Calculated properties

HfTiHSe (space group P4/nmm, #129) by r2SCAN+rVV10 -> cell volume per atom 15.4 Å^3/atom
KSc12Hf6C8N7Cl6 (space group P31m) by r2SCAN -> cell volume per atom 15.1 Å^3/atom
Ra2ScZrO5F (space group P4mm, #99) by HSE06 -> cell volume per atom 15.1 Å^3/atom
LuBiO4 (space group P21/c) by HSE06+D3 -> cell volume per atom 12.7 Å^3/atom
Hf12Be4PbSi8Te4 (space group C2/m, #12) by r2SCAN+rVV10 -> cell volume per atom 18.7 Å^3/atom
Sc3Ag2Zn2 (space group Immm) by r2SCAN -> cell volume per atom 19.1 Å^3/atom
Ca2Os3O8 (space group Cm) by r2SCANh -> cell volume per atom 12.4 Å^3/atom
Cd2SCl2 (space group P-3m1, #164) by r2SCAN+rVV10 -> cell volume per atom 22.8 Å^3/atom
La2CdSe4 (space group I-42d, #122) by r2SCAN+rVV10 -> cell volume per atom 26.1 Å^3/atom
scandium monoiodide (space group P4/nmm, #129) by r2SCAN+rVV10 -> cell volume per atom 28.7 Å^3/atom
HfPd2Ag2 (space group Cmcm) by PBEsol -> cell volume per atom 16.3 Å^3/atom
RbNa2Al4Ti6N13 (space group P3m1) by r2SCAN+rVV10 -> cell volume per atom 10.9 Å^3/atom